First-principles data

Formula, Space group, Functional, Remark, D(E_F) with spin-orbit interaction [per eV per atom]
monoclinic Ba2IrS, "P21/m, No. 11", r²SCAN+rVV10, -, 0.24
Tb6FeSb2, P-62m, r²SCAN+rVV10, 4f levels left out, 0.73
HfZrAu6, C2/m, DFT (r2SCAN), -, 0.49
La4Ir2Se, R-3m, r²SCAN+rVV10, -, 0.35
orthorhombic Ba2GaSb2, "Ibam, No. 72", r²SCAN+rVV10, -, 0.38
tetragonal La2Cu3Sn6, "I4mm, No. 107", DFT (r2SCAN), -, 0.33
rhombohedral La2Pd6BSb, "R-3m, No. 166", DFT (r2SCAN), -, 0.28
Ag3TeSe4, C2/m, DFT (r2SCAN), -, 0.52